DFT results

NbHfGe₂Sb₂ [P4mm] by DFT (r2SCAN) (remark: metallic, and in good metals electrons carry most of the heat) → ratio of bulk modulus to shear modulus 1.41, longitudinal acoustic velocity 5.02 km/s, transverse speed of sound 3.03 km/s, mean acoustic wave velocity 3.35 km/s, Debye characteristic temperature 368 K, minimum lattice thermal conductivity 0.84 W/m·K